We ran PBEsol on the band of the umbrella of CH3 bonded to O (mixed with the C-C stretch of CH bonded to two C; one mode per cell) at the reacting site after the step O-H* + Hf(MeCp)2Me(OMe) → O-Hf(MeCp)2(OMe)* + CH4 on hydroxylated α-Al₂O₃(0001) surface with 15.3 bridging OH groups per nm² (1.4 nm² supercell) (remark: such values missed their lab check in r2SCAN+rVV10; the product may have lower forms) and found that its harmonic vibrational frequency is 1393 cm⁻¹.
When interstitial O next to interstitial O in monoclinic HfO2 [P21/c] (charge -2, C1 symmetry, local vibrational mode: the only one, mainly a stretch of O-O) is calculated with PBEsol at r2SCAN's lattice (remark: its lab check passed, but had no case like this), the harmonic frequency is 924 cm⁻¹.
We ran r2SCAN+rVV10 on the band of the bend of GeH bonded to three Ge (16 modes per cell) on H-passivated Ge(100)-2×1 surface made up of H–Ge–Ge–H dimers (1.3 nm² supercell) and found that its intensity-weighted centroid of the harmonic frequencies is 554 cm⁻¹ and its harmonic wavenumber after deuteration (H → D) is 395 cm⁻¹.
When the band of the antisymmetric N-H stretch of NH2 bonded to Mo (one mode per cell) at the reacting site after the step N-MoCl4* + NH3 → N-MoCl3(NH2)* + HCl (earlier: MoCl5 binds at N-H and loses Cl as HCl; one surface proton had also moved) on (0001)-oriented β-Si₃N₄ with 6.0 NH₂ and 6.0 NH surface species per nm² (1.5 nm² supercell) is calculated with rev-vdW-DF2 (remark: such values missed their lab check in r2SCAN+rVV10; the product may have lower forms), the harmonic vibrational frequency is 3468 cm⁻¹.